Simulation summary

[MACE-MPA-0 (machine-learned potential)] ZrNbGaC in No. 156: cell volume per atom = 16 Å3/atom
[DFT-PBEsol] Be3HgS4 in No. 215: second-order elastic constant C44 = 47.50 GPa, VRH Poisson's ratio = 0.302, longitudinal sound velocity v_l (polycrystalline) = 5.603 km s⁻¹, S-wave velocity of the polycrystalline material = 2.986 km s⁻¹, Debye characteristic temperature from elastic data = 387.8 K